Crystal & Symmetry & Case & Theory & Remark & Result \\
\hline
Zr5AgIn4 & P4/mmm & - & PBEsol & - & N(E) within ~0.2 eV of EF 0.637 states/eV per atom; G_VRH 51.63 GPa; aggregate Young's modulus Y (VRH) 133.4 GPa; C11 162.7 GPa; C12 68.86 GPa; C13 87.71 GPa \\
TiPtAu(1 1 0) surface & I4mm & d_slab = 9.4 Å & LDA & - & N(E) within ~0.2 eV of EF 0.598 states/eV per atom \\
WOF3 & Cmcm & sheet, 2 layers & HSEsol & - & N(E) within ~0.2 eV of EF 0.453 states/eV per atom \\
Pd2Ni3 & R-3m & - & vdW-DF2 & - & N(E) within ~0.2 eV of EF 1.552 states/eV per atom; near-EF spin polarization -65.96 %; maximum atom-resolved spin moment 0.703 μ_B \\
Ir₄Cu(1 0 1) surface & I4/m & d_slab = 12.8 Å & SCAN+rVV10 & - & N(E) within ~0.2 eV of EF 0.843 states/eV per atom \\
Ta₅Co(1 0 0) surface & C2/m & d_slab = 19.2 Å & N12 & - & N(E) within ~0.2 eV of EF 1.025 states/eV per atom \\
Zr₄CSb₂As(112̄0) surface & P3̄m1 & d_slab = 9.0 Å & PBEsol & - & N(E) within ~0.2 eV of EF 0.539 states/eV per atom \\
BaIrRhP2 & I-4m2 & (100) surface, 3.9 Å film & HISS & - & N(E) within ~0.2 eV of EF 0.859 states/eV per atom \\
Sc₂Co₃Ga(101̄0) surface & P6₃/mmc & d_slab = 8.6 Å & r2SCAN+rVV10 & - & N(E) within ~0.2 eV of EF 0.622 states/eV per atom; near-EF spin polarization -17.42 %; maximum atom-resolved spin moment 1.869 μ_B \\
WCu₄Al₃ & - & (110)-oriented slab, thickness: approx. 8 Å & PBEsol & - & N(E) within ~0.2 eV of EF 0.249 states/eV per atom \\
TaNbMoMn(1 1 0) surface & P4mm & d_slab = 6.6 Å & MS0 & doubtful: the cells may be in different spin or electronic states, so their differences needn't come from the stated change & N(E) within ~0.2 eV of EF 0.825 states/eV per atom \\
Nb2VSi2 & P4/mbm & (100) surface, 13.0 Å film & HISS & - & N(E) within ~0.2 eV of EF 0.236 states/eV per atom \\
La2PdAgGe2 & P-6m2 & (11-20) surface, 4.4 Å film & WC & - & N(E) within ~0.2 eV of EF 1.073 states/eV per atom \\
CoPd4Al5 & P4/mmm & (110) surface, 8.5 Å film & r2SCAN & - & N(E) within ~0.2 eV of EF 0.364 states/eV per atom; near-EF spin polarization 3.37 %; maximum atom-resolved spin moment 1.351 μ_B \\
MgZr & P4/nmm & (100) surface, 9.2 Å film & r2SCAN+SOC & - & N(E) within ~0.2 eV of EF 1.010 states/eV per atom \\
HfZr₂TiN₄ & P4mm & - & PBEsol & - & N(E) within ~0.2 eV of EF 0.357 states/eV per atom; G_VRH 166.6 GPa; aggregate Young's modulus Y (VRH) 415.5 GPa; C11 485.2 GPa; C12 222.7 GPa; C13 113.3 GPa \\
RhPdZnGa(1 1 0) surface & F4̄3m & d_slab = 8.5 Å & HSE06 & doubtful & N(E) within ~0.2 eV of EF 0.309 states/eV per atom \\
V₃C(1 0 0) surface & Pmmn & d_slab = 4.1 Å & HISS & - & N(E) within ~0.2 eV of EF 0.733 states/eV per atom \\
Nb₂MoSe₆ & C2/m & - & r2SCAN+D3(BJ) & doubtful: the k-mesh, or the interpolation on it, may be too coarse & N(E) within ~0.2 eV of EF 0.285 states/eV per atom \\
HfMoSi(101̄0) surface & P6̄2m & d_slab = 18.2 Å & HSEsol & - & N(E) within ~0.2 eV of EF 0.619 states/eV per atom \\
InSn₂(0 0 1) surface & I4/mmm & d_slab = 14.7 Å & WC & doubtful & N(E) within ~0.2 eV of EF 0.625 states/eV per atom \\
Mg₄Rh₃Cu & I4/mmm & - & HISS & - & N(E) within ~0.2 eV of EF 0.224 states/eV per atom \\
Sc₂AgGa₂(1 0 0) surface & P4/mbm & d_slab = 10.1 Å & vdW-DF3-opt2 & - & N(E) within ~0.2 eV of EF 0.972 states/eV per atom \\
VO & P4/nmm & - & HSE06 & - & N(E) within ~0.2 eV of EF 0.457 states/eV per atom; average vF 5.650 10⁵ m/s \\
CoNi₄Cu₅(1 0 0) surface & C2/m & d_slab = 12.4 Å & WC & - & N(E) within ~0.2 eV of EF 1.039 states/eV per atom; near-EF spin polarization -66.22 %; maximum atom-resolved spin moment 1.728 μ_B \\
RuRh₃Co₂(112̄0) surface & P3m1 & d_slab = 5.3 Å & HSE06 & - & N(E) within ~0.2 eV of EF 0.447 states/eV per atom; near-EF spin polarization -19.98 %; maximum atom-resolved spin moment 2.257 μ_B \\
Au2Sb & P63/mmc & (0001) surface, 12.8 Å film & r2SCAN+SOC & - & N(E) within ~0.2 eV of EF 0.442 states/eV per atom \\
WPt₄Cu₃ & I4/mmm & - & LDA & - & N(E) within ~0.2 eV of EF 0.541 states/eV per atom \\
BaAu(1 0 0) surface & Pnma & d_slab = 12.4 Å & HSE06 & - & N(E) within ~0.2 eV of EF 0.662 states/eV per atom \\
Ba₂CaCu₂ZnO₆(1 0 1) surface & P4/mmm & d_slab = 7.3 Å & r2SCAN & - & N(E) within ~0.2 eV of EF 0.387 states/eV per atom \\
PtTe₅(1 0 0) surface & Cmmm & d_slab = 8.2 Å & HSE06 & doubtful & N(E) within ~0.2 eV of EF 0.509 states/eV per atom \\
TiV₂(1 1 0) surface & I4/mmm & d_slab = 10.7 Å & BEEF-vdW & - & N(E) within ~0.2 eV of EF 1.655 states/eV per atom \\